First-principles data

## Hf1 Sc1 Te4 in P2/m, Nb_Hf defect, site fraction 1/4
GAM results
remark: doubtful: it includes the strain energy of another functional's geometry
substitution energy: 1.16 eV

## As1 Bi1 Zr2 in P63/mmc, Sb_Bi defect, site fraction 1/8
SevenNet-l3i5 (machine-learned potential) results
substitution energy: -0.44 eV

## Ag3NbSe2Te2 in Cmm2, Pb substituting for Ag (site 2 of 2), 1 in 12
DFT (PBEsol) results
substitution energy: 1.10 eV

## CsCl-type PdAl, Mo_Pd defect, site fraction 1/16
TM results
remark: doubtful: it includes the strain energy of another functional's geometry
substitution energy: 1.49 eV